Relaxed structures from a DFT study of the reaction O-H* + AlMe2(OiPr) → O-AlMe(OiPr)* + CH4 (first ligand exchange) on hydroxylated monoclinic ZrO2(-111), with 2.3 terminal OH, 2.3 bridging OH and 2.3 H2O per nm²

They can include metastable forms and reference structures, such as a clean host or a free molecule. Learned potentials proposed many of the starting structures, and made any amorphous part.

A slab (AlC5H37O85Zr36), relaxed in r2SCAN+rVV10 with the first 54 atoms held:
164
Lattice="11.9703 0 0 -4.9808 11.1149 0 0 0 27.5" pbc="T T F"
H 5.86 0.413 6.001
H 0.212 4.119 6
H 6.529 7.819 6
H 2.756 1.686 6.136
H 9.077 5.382 6.142
H 3.428 9.094 6.138
O 3.111 2.58 6.241
H 2.304 3.185 6.204
O -2.541 6.278 6.242
H 8.622 6.88 6.203
O 3.781 9.988 6.242
H 2.974 10.592 6.203
O 6.649 0.411 6.551
O 0.999 4.117 6.552
O 7.317 7.815 6.551
H 7.423 2.475 6.791
H 1.771 6.178 6.792
H -3.879 9.885 6.791
O 7.936 3.178 7.227
O 2.284 6.882 7.227
O -3.366 10.587 7.227
O 10.723 0.509 7.805
O 5.073 4.215 7.805
O -0.578 7.92 7.805
O 4.259 0.51 7.94
O -1.391 4.214 7.941
O 4.928 7.92 7.941
Zr 9.599 2.321 8.351
Zr 3.822 2.596 8.441
Zr 3.948 6.026 8.35
Zr -1.828 6.301 8.441
Zr -1.702 9.731 8.35
Zr 4.492 10.006 8.441
O 8.315 0.715 8.514
O 2.665 4.42 8.515
O -2.986 8.125 8.513
Zr 6.312 0.16 8.611
O 1.773 2 8.565
Zr 0.662 3.865 8.612
O 8.094 5.705 8.568
Zr 6.982 7.569 8.611
O 2.442 9.41 8.565
Zr 0.514 0.441 8.912
Zr 6.833 4.146 8.912
Zr 1.183 7.851 8.911
O 5.869 2.146 9.228
O 0.219 5.851 9.228
O 6.539 9.556 9.228
O -0.573 2.288 9.497
O 5.747 5.994 9.497
O 0.096 9.698 9.497
O 8.567 3.174 9.825
O 2.917 6.88 9.825
O -2.733 10.584 9.825
O 3.773 2.886 10.489
O -1.879 6.59 10.497
O 4.437 10.301 10.491
O 6.674 0.199 10.879
O 1.02 3.916 10.891
O 7.345 7.602 10.878
O 6.54 4.036 11.047
O 0.892 7.741 11.046
O 0.216 0.335 11.053
Zr 5.523 2.039 11.398
Zr -0.142 5.748 11.399
Zr 6.191 9.457 11.396
O 4.919 7.867 11.647
O 4.253 0.456 11.667
Zr -0.265 2.354 11.712
O -1.404 4.162 11.663
Zr 6.062 6.044 11.654
Zr 0.41 9.753 11.659
O 4.076 5.443 11.831
Zr 2.946 7.278 11.832
O -1.566 9.138 11.824
Zr -2.716 10.963 11.84
O 9.735 1.731 11.851
Zr 8.597 3.552 11.856
Zr 8.47 0.142 12.075
Zr 2.825 3.846 12.059
Zr -2.831 7.56 12.077
O 1.792 1.858 12.426
O 8.105 5.557 12.446
O 2.45 9.27 12.445
O 7.315 2 12.614
O 1.659 5.713 12.635
O -3.992 9.405 12.598
O 4.573 3.01 12.971
O -1.063 6.708 12.996
O 5.226 10.394 12.98
O -0.26 2.698 13.74
O 6.047 6.385 13.684
O 0.403 10.062 13.695
O 8.927 3.615 14.047
O 3.25 7.325 13.982
O -2.384 11.002 13.992
O 8.102 0.029 14.228
O 2.472 3.74 14.215
O -3.193 7.464 14.214
Zr 1.49 1.734 14.556
Zr 7.813 5.45 14.574
Zr 2.163 9.166 14.601
Zr 2.019 5.727 14.776
O 0.236 0.157 14.881
O 5.653 1.465 14.908
Zr 7.676 2.02 14.851
O 6.557 3.882 14.933
Zr -3.634 9.426 14.859
Zr 4.508 3.284 15.015
O 0.043 5.156 15.04
Zr -1.131 7.027 15.04
O 0.936 7.579 15.037
O 6.331 8.857 14.96
Zr 5.181 10.708 15.025
Zr 5.037 7.288 15.154
Zr -0.603 10.989 15.161
Zr -1.286 3.599 15.348
O 9.707 1.638 15.535
O 3.99 5.394 15.565
O -1.579 9.076 15.559
O 3.268 1.682 15.68
O -2.408 5.46 15.656
O 3.926 9.089 15.695
O 0.486 2.605 16.23
O 6.671 6.391 16.252
O 1.086 10.181 16.26
H 1.591 10.917 16.658
H 0.957 3.198 16.826
H 7.194 7.017 16.777
O 7.277 1.688 16.899
O -3.961 9.226 16.923
O 1.698 5.495 17.043
O 5.215 3.308 17.231
O 5.914 10.704 17.224
H 11.29 0.468 17.31
H 5.999 2.677 17.261
H 5.605 4.19 17.314
H 0.853 5.962 17.283
O -0.681 6.741 17.266
H 6.716 10.082 17.255
H 8.047 1.668 17.476
H -3.173 9.24 17.473
O -1.485 3.918 17.621
H 2.391 5.719 17.672
H -0.457 7.59 17.665
H 10.059 1.94 17.79
H 7.796 5.593 18.339
Al -1.573 5.583 18.417
C 10.309 2.755 18.475
H 0.44 2.196 18.59
H 8.384 7.23 18.578
C 8.571 6.181 18.836
H 8.239 3.276 18.895
C -0.408 2.375 19.25
C 9.135 2.953 19.425
H -0.601 1.452 19.802
H 0.667 5.332 19.801
H 8.919 2.013 19.938
H 8.391 6.098 19.914
H -0.139 3.148 19.968
C -0.35 5.703 19.975
H 9.364 3.699 20.19
H -0.246 6.76 20.259
H -0.711 5.197 20.876

A slab (AlC5H37O85Zr36), relaxed in r2SCAN+rVV10 with the first 54 atoms held:
164
Lattice="11.9703 0 0 -4.9808 11.1149 0 0 0 27.5" pbc="T T F"
H 5.86 0.413 6.001
H 0.212 4.119 6
H 6.529 7.819 6
H 2.756 1.686 6.136
H 9.077 5.382 6.142
H 3.428 9.094 6.138
O 3.111 2.58 6.241
H 2.304 3.185 6.204
O -2.541 6.278 6.242
H 8.622 6.88 6.203
O 3.781 9.988 6.242
H 2.974 10.592 6.203
O 6.649 0.411 6.551
O 0.999 4.117 6.552
O 7.317 7.815 6.551
H 7.423 2.475 6.791
H 1.771 6.178 6.792
H -3.879 9.885 6.791
O 7.936 3.178 7.227
O 2.284 6.882 7.227
O -3.366 10.587 7.227
O 10.723 0.509 7.805
O 5.073 4.215 7.805
O -0.578 7.92 7.805
O 4.259 0.51 7.94
O -1.391 4.214 7.941
O 4.928 7.92 7.941
Zr 9.599 2.321 8.351
Zr 3.822 2.596 8.441
Zr 3.948 6.026 8.35
Zr -1.828 6.301 8.441
Zr -1.702 9.731 8.35
Zr 4.492 10.006 8.441
O 8.315 0.715 8.514
O 2.665 4.42 8.515
O -2.986 8.125 8.513
Zr 6.312 0.16 8.611
O 1.773 2 8.565
Zr 0.662 3.865 8.612
O 8.094 5.705 8.568
Zr 6.982 7.569 8.611
O 2.442 9.41 8.565
Zr 0.514 0.441 8.912
Zr 6.833 4.146 8.912
Zr 1.183 7.851 8.911
O 5.869 2.146 9.228
O 0.219 5.851 9.228
O 6.539 9.556 9.228
O -0.573 2.288 9.497
O 5.747 5.994 9.497
O 0.096 9.698 9.497
O 8.567 3.174 9.825
O 2.917 6.88 9.825
O -2.733 10.584 9.825
O 3.772 2.882 10.493
O -1.881 6.584 10.497
O 4.436 10.298 10.49
O 6.672 0.2 10.879
O 1.019 3.915 10.892
O 7.345 7.601 10.879
O 6.54 4.036 11.047
O 0.891 7.738 11.045
O 0.216 0.335 11.052
Zr 5.521 2.039 11.401
Zr -0.141 5.746 11.398
Zr 6.19 9.457 11.396
O 4.254 0.455 11.677
Zr -0.266 2.353 11.712
O -1.405 4.162 11.669
Zr 6.062 6.043 11.656
O 4.922 7.866 11.656
Zr 0.411 9.749 11.656
O 9.732 1.733 11.847
O 4.074 5.442 11.823
Zr 2.948 7.275 11.832
O -1.568 9.137 11.819
Zr -2.716 10.963 11.838
Zr 8.596 3.554 11.857
Zr 8.469 0.142 12.073
Zr 2.826 3.844 12.064
Zr -2.831 7.557 12.077
O 1.79 1.858 12.429
O 2.452 9.269 12.441
O 8.1 5.556 12.454
O 7.315 2.002 12.617
O 1.659 5.709 12.635
O -3.991 9.407 12.596
O 4.58 3.022 12.978
O -1.06 6.71 12.995
O 5.228 10.405 12.974
O -0.265 2.691 13.741
O 6.031 6.354 13.69
O 0.398 10.036 13.691
O 3.247 7.325 13.981
O -2.388 11.004 13.991
O 8.908 3.612 14.052
O 8.1 0.022 14.225
O 2.471 3.732 14.219
O -3.196 7.461 14.209
Zr 1.489 1.735 14.561
Zr 7.802 5.45 14.591
Zr 2.163 9.157 14.599
Zr 2.018 5.723 14.774
O 0.236 0.158 14.893
O 5.648 1.448 14.872
Zr 7.67 2.012 14.85
O 6.321 8.861 14.928
Zr -3.64 9.425 14.85
Zr 4.522 3.295 15.026
O 6.553 3.871 15.016
O 0.041 5.149 15.038
Zr -1.132 7.024 15.039
O 0.937 7.572 15.045
Zr 5.177 10.704 15.02
Zr -0.603 10.98 15.144
Zr 5.04 7.283 15.162
Zr -1.293 3.597 15.344
O 9.699 1.636 15.533
O 3.983 5.391 15.556
O -1.587 9.074 15.558
O 3.261 1.675 15.703
O -2.407 5.46 15.65
O 3.926 9.085 15.697
O 0.479 2.606 16.235
O 6.707 6.453 16.228
O 1.078 10.178 16.255
H 1.593 10.916 16.642
H 7.222 7.104 16.733
H 0.938 3.222 16.818
O 7.268 1.618 16.896
O -3.982 9.189 16.911
O 1.702 5.481 17.045
O 5.906 10.695 17.224
H 11.29 0.456 17.306
H 5.993 2.523 17.252
O 5.117 3.035 17.259
H 0.858 5.951 17.284
O -0.679 6.733 17.264
H 6.7 10.066 17.254
H 8.032 1.622 17.478
H -3.195 9.181 17.462
H 4.473 2.431 17.644
O -1.498 3.916 17.614
H 2.404 5.727 17.657
H -0.454 7.581 17.663
H 10.033 1.939 17.773
H 7.781 5.648 18.335
Al -1.58 5.58 18.415
C 10.278 2.751 18.463
H 0.403 2.184 18.592
H 8.414 7.257 18.631
C 8.576 6.194 18.848
H 8.21 3.295 18.858
C -0.449 2.361 19.248
C 9.094 2.956 19.398
H 11.319 1.435 19.793
H 0.666 5.296 19.789
H 8.861 2.015 19.902
H 8.397 6.079 19.923
H -0.183 3.128 19.973
C -0.344 5.682 19.968
H 9.322 3.694 20.171
H -0.224 6.737 20.252
H -0.71 5.181 20.87

A slab (AlC5H37O85Zr36), relaxed in r2SCAN+rVV10 with the first 54 atoms held:
164
Lattice="11.9703 0 0 -4.9808 11.1149 0 0 0 27.5" pbc="T T F"
H 5.86 0.413 6.001
H 0.212 4.119 6
H 6.529 7.819 6
H 2.756 1.686 6.136
H 9.077 5.382 6.142
H 3.428 9.094 6.138
O 3.111 2.58 6.241
H 2.304 3.185 6.204
O -2.541 6.278 6.242
H 8.622 6.88 6.203
O 3.781 9.988 6.242
H 2.974 10.592 6.203
O 6.649 0.411 6.551
O 0.999 4.117 6.552
O 7.317 7.815 6.551
H 7.423 2.475 6.791
H 1.771 6.178 6.792
H -3.879 9.885 6.791
O 7.936 3.178 7.227
O 2.284 6.882 7.227
O -3.366 10.587 7.227
O 10.723 0.509 7.805
O 5.073 4.215 7.805
O -0.578 7.92 7.805
O 4.259 0.51 7.94
O -1.391 4.214 7.941
O 4.928 7.92 7.941
Zr 9.599 2.321 8.351
Zr 3.822 2.596 8.441
Zr 3.948 6.026 8.35
Zr -1.828 6.301 8.441
Zr -1.702 9.731 8.35
Zr 4.492 10.006 8.441
O 8.315 0.715 8.514
O 2.665 4.42 8.515
O -2.986 8.125 8.513
Zr 6.312 0.16 8.611
O 1.773 2 8.565
Zr 0.662 3.865 8.612
O 8.094 5.705 8.568
Zr 6.982 7.569 8.611
O 2.442 9.41 8.565
Zr 0.514 0.441 8.912
Zr 6.833 4.146 8.912
Zr 1.183 7.851 8.911
O 5.869 2.146 9.228
O 0.219 5.851 9.228
O 6.539 9.556 9.228
O -0.573 2.288 9.497
O 5.747 5.994 9.497
O 0.096 9.698 9.497
O 8.567 3.174 9.825
O 2.917 6.88 9.825
O -2.733 10.584 9.825
O 3.772 2.881 10.493
O -1.881 6.584 10.497
O 4.436 10.298 10.49
O 6.672 0.2 10.879
O 1.019 3.915 10.892
O 7.344 7.601 10.879
O 6.54 4.036 11.047
O 0.891 7.738 11.045
O 0.216 0.335 11.052
Zr 5.522 2.039 11.401
Zr -0.142 5.747 11.398
Zr 6.191 9.457 11.396
O 4.255 0.455 11.679
Zr -0.266 2.352 11.712
O -1.405 4.162 11.671
Zr 6.061 6.043 11.656
O 4.922 7.866 11.657
Zr 0.411 9.749 11.656
O 9.732 1.733 11.847
O 4.074 5.442 11.823
Zr 2.948 7.275 11.832
O -1.568 9.138 11.819
Zr -2.716 10.962 11.838
Zr 8.596 3.554 11.857
Zr 8.469 0.141 12.073
Zr 2.825 3.844 12.064
Zr -2.831 7.557 12.078
O 1.79 1.857 12.429
O 2.452 9.269 12.441
O 8.1 5.556 12.454
O 7.314 2.002 12.617
O 1.659 5.709 12.635
O -3.991 9.407 12.596
O 4.58 3.021 12.978
O -1.06 6.711 12.995
O 5.228 10.404 12.974
O -0.266 2.689 13.741
O 6.031 6.354 13.69
O 0.397 10.032 13.691
O 3.246 7.325 13.981
O -2.389 11.004 13.991
O 8.908 3.612 14.053
O 8.1 0.021 14.225
O 2.471 3.731 14.218
O -3.196 7.461 14.21
Zr 1.488 1.735 14.561
Zr 7.801 5.45 14.591
Zr 2.163 9.156 14.599
Zr 2.017 5.723 14.773
O 0.235 0.158 14.895
O 5.648 1.447 14.871
Zr 7.669 2.011 14.85
O 6.321 8.861 14.93
Zr -3.639 9.424 14.852
Zr 4.521 3.294 15.026
O 6.552 3.87 15.016
O 0.039 5.148 15.034
Zr -1.133 7.023 15.041
Zr 5.177 10.704 15.021
O 0.938 7.57 15.052
Zr -0.604 10.979 15.144
Zr 5.039 7.283 15.162
Zr -1.294 3.597 15.344
O 9.699 1.635 15.534
O 3.981 5.392 15.557
O -1.587 9.073 15.558
O 3.261 1.675 15.703
O -2.408 5.46 15.651
O 3.925 9.085 15.697
O 0.482 2.611 16.234
O 6.706 6.451 16.228
O 1.078 10.178 16.255
H 1.593 10.916 16.642
H 7.221 7.096 16.739
H 0.941 3.235 16.808
O 7.267 1.618 16.896
O -3.979 9.199 16.913
O 1.696 5.451 17.044
O 5.902 10.693 17.225
H 11.282 0.455 17.314
H 5.992 2.523 17.252
O 5.117 3.034 17.259
H 0.854 5.923 17.284
O -0.679 6.726 17.264
H 6.698 10.067 17.255
H 8.031 1.623 17.479
H -3.193 9.19 17.465
H 4.472 2.432 17.647
O -1.502 3.913 17.613
H 2.398 5.69 17.659
H -0.441 7.57 17.665
H 10.028 1.937 17.772
H 7.777 5.639 18.339
Al -1.585 5.578 18.415
C 10.276 2.749 18.462
H 0.4 2.18 18.583
H 8.409 7.253 18.609
C 8.571 6.194 18.843
H 8.208 3.293 18.864
C -0.448 2.359 19.243
C 9.095 2.954 19.401
H 11.321 1.435 19.792
H 0.66 5.299 19.792
H 8.863 2.013 19.906
H 8.394 6.096 19.92
H -0.178 3.128 19.965
C -0.352 5.681 19.969
H 9.325 3.692 20.174
H -0.238 6.736 20.254
H -0.718 5.178 20.87

A slab (AlC5H37O85Zr36), relaxed in r2SCAN+rVV10 with the first 54 atoms held:
164
Lattice="11.9703 0 0 -4.9808 11.1149 0 0 0 27.5" pbc="T T F"
H 5.86 0.413 6.001
H 0.212 4.119 6
H 6.529 7.819 6
H 2.756 1.686 6.136
H 9.077 5.382 6.142
H 3.428 9.094 6.138
O 3.111 2.58 6.241
H 2.304 3.185 6.204
O -2.541 6.278 6.242
H 8.622 6.88 6.203
O 3.781 9.988 6.242
H 2.974 10.592 6.203
O 6.649 0.411 6.551
O 0.999 4.117 6.552
O 7.317 7.815 6.551
H 7.423 2.475 6.791
H 1.771 6.178 6.792
H -3.879 9.885 6.791
O 7.936 3.178 7.227
O 2.284 6.882 7.227
O -3.366 10.587 7.227
O 10.723 0.509 7.805
O 5.073 4.215 7.805
O -0.578 7.92 7.805
O 4.259 0.51 7.94
O -1.391 4.214 7.941
O 4.928 7.92 7.941
Zr 9.599 2.321 8.351
Zr 3.822 2.596 8.441
Zr 3.948 6.026 8.35
Zr -1.828 6.301 8.441
Zr -1.702 9.731 8.35
Zr 4.492 10.006 8.441
O 8.315 0.715 8.514
O 2.665 4.42 8.515
O -2.986 8.125 8.513
Zr 6.312 0.16 8.612
O 1.773 2 8.566
Zr 0.662 3.864 8.612
O 8.094 5.704 8.568
Zr 6.982 7.569 8.612
O 2.442 9.41 8.565
Zr 0.514 0.441 8.912
Zr 6.834 4.146 8.912
Zr 1.183 7.85 8.912
O 5.869 2.146 9.228
O 0.219 5.851 9.228
O 6.539 9.556 9.228
O -0.573 2.288 9.497
O 5.747 5.994 9.497
O 0.096 9.698 9.497
O 8.567 3.174 9.825
O 2.917 6.88 9.825
O -2.733 10.584 9.825
O 3.771 2.881 10.491
O -1.885 6.598 10.491
O 4.446 10.302 10.492
O 6.67 0.216 10.884
O 1.019 3.894 10.875
O 7.347 7.608 10.881
O 0.221 0.33 11.048
O 6.543 4.034 11.047
O 0.881 7.747 11.05
Zr 5.517 2.041 11.395
Zr -0.137 5.75 11.394
Zr 6.191 9.452 11.399
O 4.246 0.459 11.665
Zr -0.259 2.337 11.659
O -1.401 4.158 11.661
Zr 6.063 6.047 11.657
O 4.924 7.867 11.658
Zr 0.404 9.768 11.701
O 9.728 1.735 11.828
Zr 8.592 3.558 11.844
O 4.086 5.438 11.822
Zr 2.935 7.265 11.828
O -1.563 9.142 11.859
Zr -2.705 10.961 11.861
Zr 8.472 0.149 12.068
Zr 2.817 3.857 12.059
Zr -2.833 7.553 12.08
O 1.782 1.848 12.447
O 2.457 9.28 12.403
O 8.11 5.554 12.451
O 7.303 2.001 12.641
O 1.66 5.701 12.582
O -3.985 9.411 12.623
O 4.584 3.019 12.98
O -1.099 6.688 12.977
O 5.246 10.419 12.98
O -0.284 2.659 13.695
O 6.08 6.379 13.684
O 0.427 10.131 13.743
O 8.895 3.597 14.007
O 3.268 7.323 13.963
O -2.367 11.023 14.061
O 8.131 0.039 14.219
O 2.444 3.752 14.189
O -3.192 7.44 14.237
Zr 2.18 9.136 14.533
Zr 1.495 1.747 14.581
Zr 7.82 5.446 14.598
Zr 7.64 2.006 14.846
Zr 2.008 5.721 14.824
O 0.908 7.54 14.826
O -0.002 5.143 14.948
O 6.333 8.875 14.927
Zr -3.617 9.427 14.871
O 0.246 0.178 14.971
O 5.667 1.475 15.006
Zr 4.499 3.317 15.002
O 6.577 3.875 15.032
Zr -1.137 6.996 15.02
Zr 5.185 10.695 15.024
Zr 5.041 7.289 15.135
Zr -1.285 3.568 15.17
Zr -0.586 10.997 15.342
O 4.06 5.4 15.462
O 9.665 1.677 15.611
O -1.594 9.052 15.573
O 3.246 1.777 15.65
O -2.397 5.386 15.702
O 3.937 9.087 15.68
O 1.134 9.896 16.183
O 0.396 2.725 16.276
O 6.687 6.426 16.28
H 0.907 3.452 16.679
H 7.195 7.147 16.7
O 1.7 5.417 16.892
O -4.012 9.084 16.925
O 7.383 1.55 17.02
H 1.538 9.959 17.06
H 5.498 4.512 17.231
H 0.425 6.398 17.25
O -0.359 7.03 17.208
H 0.036 7.914 17.222
H 11.25 0.456 17.335
H 8.309 1.467 17.29
O 4.916 3.737 17.3
H 6.663 10.059 17.285
O 5.878 10.689 17.254
H 2.504 5.381 17.419
H -2.309 11.113 17.424
O 4.661 0.453 17.536
H -3.227 9.025 17.478
H 5.316 3.144 17.958
H 2.877 2.359 18.12
C 3.4 0.273 18.207
Al 6.28 0.82 18.299
H 3.037 9.907 18.312
H -1.171 9.316 18.693
C 2.889 1.55 18.847
C 2.223 10.291 18.939
H 1.868 1.394 19.205
H 1.568 9.444 19.175
C -1.499 10.232 19.189
H -2.476 10.051 19.644
H 3.506 1.836 19.699
C 6.138 2.128 19.784
H 5.577 3.066 19.759
H 2.701 10.56 19.889
H -0.793 10.459 19.992
H 7.166 2.401 20.053
H 5.739 1.584 20.649

A slab (AlC4H33O85Zr36), relaxed in r2SCAN+rVV10 with the first 54 atoms held:
159
Lattice="11.9703 0 0 -4.9808 11.1149 0 0 0 27.5" pbc="T T F"
H 5.86 0.413 6.001
H 0.212 4.119 6
H 6.529 7.819 6
H 2.756 1.686 6.136
H 9.077 5.382 6.142
H 3.428 9.094 6.138
O 3.111 2.58 6.241
H 2.304 3.185 6.204
O -2.541 6.278 6.242
H 8.622 6.88 6.203
O 3.781 9.988 6.242
H 2.974 10.592 6.203
O 6.649 0.411 6.551
O 0.999 4.117 6.552
O 7.317 7.815 6.551
H 7.423 2.475 6.791
H 1.771 6.178 6.792
H -3.879 9.885 6.791
O 7.936 3.178 7.227
O 2.284 6.882 7.227
O -3.366 10.587 7.227
O 10.723 0.509 7.805
O 5.073 4.215 7.805
O -0.578 7.92 7.805
O 4.259 0.51 7.94
O -1.391 4.214 7.941
O 4.928 7.92 7.941
Zr 9.599 2.321 8.351
Zr 3.822 2.596 8.441
Zr 3.948 6.026 8.35
Zr -1.828 6.301 8.441
Zr -1.702 9.731 8.35
Zr 4.492 10.006 8.441
O 8.315 0.715 8.514
O 2.665 4.42 8.515
O -2.986 8.125 8.513
Zr 6.312 0.16 8.611
O 1.773 2 8.565
Zr 0.662 3.865 8.612
O 8.094 5.705 8.568
Zr 6.982 7.569 8.611
O 2.442 9.41 8.565
Zr 0.514 0.441 8.912
Zr 6.833 4.146 8.912
Zr 1.183 7.851 8.911
O 5.869 2.146 9.228
O 0.219 5.851 9.228
O 6.539 9.556 9.228
O -0.573 2.288 9.497
O 5.747 5.994 9.497
O 0.096 9.698 9.497
O 8.567 3.174 9.825
O 2.917 6.88 9.825
O -2.733 10.584 9.825
O 3.774 2.891 10.492
O -1.879 6.589 10.493
O 4.437 10.303 10.49
O 6.675 0.198 10.879
O 1.021 3.917 10.887
O 7.342 7.602 10.876
O 6.54 4.036 11.048
O 0.893 7.74 11.048
O 0.214 0.337 11.05
Zr 5.521 2.041 11.398
Zr -0.138 5.749 11.401
Zr 6.186 9.455 11.395
O 4.254 0.458 11.662
Zr -0.263 2.356 11.699
O -1.405 4.162 11.661
Zr 6.06 6.046 11.655
O 4.917 7.865 11.652
Zr 0.413 9.753 11.658
O 4.077 5.441 11.829
Zr 2.943 7.267 11.841
O -1.564 9.143 11.824
Zr -2.715 10.967 11.834
O 9.737 1.732 11.855
Zr 8.595 3.552 11.858
Zr 8.469 0.143 12.076
Zr 2.822 3.851 12.067
Zr -2.829 7.562 12.067
O 1.79 1.864 12.416
O 8.102 5.557 12.445
O 2.456 9.266 12.449
O 7.312 1.999 12.618
O 1.657 5.705 12.643
O -3.991 9.408 12.589
O 4.574 3.011 12.98
O -1.066 6.714 12.986
O 5.222 10.394 12.978
O -0.243 2.721 13.736
O 6.038 6.378 13.69
O 0.416 10.078 13.69
O 8.924 3.605 14.042
O 3.256 7.312 13.997
O -2.38 11.016 13.98
O 8.11 0.034 14.233
O 2.475 3.739 14.226
O -3.202 7.47 14.2
Zr 1.507 1.727 14.548
Zr 7.808 5.454 14.572
Zr 2.167 9.158 14.599
O 0.235 0.147 14.834
Zr 2.009 5.718 14.825
Zr -3.642 9.428 14.838
O 5.658 1.469 14.924
Zr 7.678 2.018 14.861
Zr 4.513 3.284 15.023
O 6.563 3.885 14.969
O 0.027 5.17 15.033
Zr -1.151 7.036 15.031
O 0.936 7.581 15.008
O 6.321 8.859 14.953
Zr 5.18 10.707 15.021
Zr 5.036 7.281 15.167
Zr -0.603 10.988 15.153
Zr -1.268 3.585 15.315
O -1.588 9.098 15.526
O 9.707 1.65 15.563
O 4.007 5.39 15.597
O -2.414 5.466 15.62
O 3.269 1.68 15.685
O 3.927 9.095 15.704
O 0.449 2.481 16.234
O 6.711 6.432 16.273
O 1.072 10.16 16.266
H 7.22 7.159 16.678
H 1.579 10.892 16.67
O 7.293 1.664 16.918
H 0.918 2.997 16.896
O -3.966 9.133 16.904
O 1.664 5.263 17.007
H 11.372 0.549 17.181
O -0.63 7.007 17.236
O 5.97 10.789 17.203
H 5.996 2.657 17.285
O 5.216 3.291 17.255
H 5.615 4.17 17.322
H 6.737 10.14 17.256
H 9.001 3.599 17.439
H -0.192 7.854 17.384
H -3.159 9.113 17.428
H 8.08 1.594 17.467
O -1.022 4.228 17.523
H 2.49 5.212 17.498
Al 0.125 5.547 17.932
H 8.983 5.976 18.089
C 9.71 3.951 18.207
H 10.322 1.941 18.711
C 9.097 5.19 18.833
C 9.927 2.83 19.205
H 8.112 4.945 19.237
H 8.988 2.566 19.697
H -2.258 5.559 19.656
C 0.652 5.681 19.81
H -1.332 3.145 19.972
H 1.349 6.514 19.962
H 1.177 4.779 20.144
H -0.171 5.839 20.511

A slab (AlC4H33O85Zr36), relaxed in r2SCAN+rVV10 with the first 54 atoms held:
159
Lattice="11.9703 0 0 -4.9808 11.1149 0 0 0 27.5" pbc="T T F"
H 5.86 0.413 6.001
H 0.212 4.119 6
H 6.529 7.819 6
H 2.756 1.686 6.136
H 9.077 5.382 6.142
H 3.428 9.094 6.138
O 3.111 2.58 6.241
H 2.304 3.185 6.204
O -2.541 6.278 6.242
H 8.622 6.88 6.203
O 3.781 9.988 6.242
H 2.974 10.592 6.203
O 6.649 0.411 6.551
O 0.999 4.117 6.552
O 7.317 7.815 6.551
H 7.423 2.475 6.791
H 1.771 6.178 6.792
H -3.879 9.885 6.791
O 7.936 3.178 7.227
O 2.284 6.882 7.227
O -3.366 10.587 7.227
O 10.723 0.509 7.805
O 5.073 4.215 7.805
O -0.578 7.92 7.805
O 4.259 0.51 7.94
O -1.391 4.214 7.941
O 4.928 7.92 7.941
Zr 9.599 2.321 8.351
Zr 3.822 2.596 8.441
Zr 3.948 6.026 8.35
Zr -1.828 6.301 8.441
Zr -1.702 9.731 8.35
Zr 4.492 10.006 8.441
O 8.315 0.715 8.514
O 2.665 4.42 8.515
O -2.986 8.125 8.513
Zr 6.312 0.16 8.611
O 1.773 2 8.565
Zr 0.662 3.865 8.612
O 8.094 5.705 8.568
Zr 6.982 7.569 8.611
O 2.442 9.41 8.565
Zr 0.514 0.441 8.912
Zr 6.833 4.146 8.912
Zr 1.183 7.851 8.911
O 5.869 2.146 9.228
O 0.219 5.851 9.228
O 6.539 9.556 9.228
O -0.573 2.288 9.497
O 5.747 5.994 9.497
O 0.096 9.698 9.497
O 8.567 3.174 9.825
O 2.917 6.88 9.825
O -2.733 10.584 9.825
O 3.773 2.89 10.492
O -1.878 6.59 10.493
O 4.437 10.303 10.49
O 6.675 0.199 10.878
O 1.021 3.916 10.887
O 7.343 7.602 10.877
O 6.54 4.036 11.048
O 0.893 7.74 11.048
O 0.215 0.338 11.051
Zr 5.521 2.042 11.398
Zr -0.137 5.748 11.4
Zr 6.187 9.455 11.395
O 4.252 0.459 11.661
Zr -0.265 2.357 11.702
O -1.404 4.161 11.658
Zr 6.061 6.045 11.655
O 4.918 7.866 11.653
Zr 0.413 9.753 11.657
O 4.076 5.442 11.827
Zr 2.943 7.268 11.841
O -1.564 9.142 11.828
Zr -2.715 10.969 11.834
O 9.738 1.732 11.856
Zr 8.596 3.552 11.858
Zr 8.469 0.143 12.075
Zr 2.821 3.852 12.066
Zr -2.828 7.558 12.067
O 1.785 1.866 12.422
O 8.104 5.555 12.445
O 2.457 9.267 12.447
O 7.313 1.999 12.618
O 1.655 5.704 12.642
O -3.989 9.408 12.59
O 4.574 3.017 12.977
O -1.067 6.702 12.988
O 5.225 10.398 12.977
O -0.25 2.73 13.744
O 6.042 6.373 13.688
O 0.416 10.081 13.686
O 8.927 3.602 14.044
O 3.258 7.313 13.995
O -2.384 11.021 13.979
O 8.113 0.035 14.231
O 2.473 3.742 14.227
O -3.199 7.465 14.201
Zr 1.503 1.732 14.555
Zr 7.813 5.451 14.575
Zr 2.166 9.16 14.597
O 0.235 0.149 14.85
Zr 2.018 5.722 14.823
Zr -3.641 9.428 14.831
O 5.653 1.469 14.904
Zr 7.675 2.017 14.86
O 6.321 8.861 14.937
Zr 4.513 3.287 15.021
O 6.567 3.883 14.978
Zr -1.152 7.037 15.033
O 0.932 7.583 14.985
Zr 5.18 10.705 15.021
O 0.037 5.172 15.084
Zr -0.604 10.992 15.147
Zr 5.042 7.282 15.162
Zr -1.269 3.588 15.33
O -1.593 9.102 15.519
O 9.698 1.657 15.576
O 4.02 5.388 15.584
O -2.405 5.455 15.624
O 3.268 1.682 15.684
O 3.928 9.094 15.697
O 0.444 2.49 16.238
O 6.717 6.44 16.266
O 1.067 10.16 16.26
H 7.23 7.168 16.666
H 1.572 10.898 16.661
O 7.249 1.622 16.905
H 0.882 3 16.925
O -3.973 9.088 16.894
O 1.719 5.349 17.009
O -0.641 7.044 17.223
H 6.728 10.063 17.241
O 5.956 10.71 17.205
H 11.351 0.47 17.256
H 5.973 2.618 17.273
O 5.203 3.268 17.252
H 5.619 4.138 17.34
H -0.236 7.906 17.373
H -3.169 9.066 17.422
H 8.008 1.592 17.495
H 2.551 5.295 17.489
H 8.294 3.905 17.565
O -0.947 4.25 17.609
Al 0.174 5.616 17.917
H 9.909 1.868 18.007
H 8.734 5.469 18.249
C 8.735 4.395 18.437
C 10.144 3.891 18.698
C 10.204 2.393 18.918
H -0.752 2.079 19.173
H 8.096 4.181 19.297
H -1.45 4.388 19.6
H 9.539 2.091 19.731
C 0.655 5.858 19.798
H 1.479 6.574 19.897
H 0.992 4.933 20.279
H -0.162 6.249 20.411
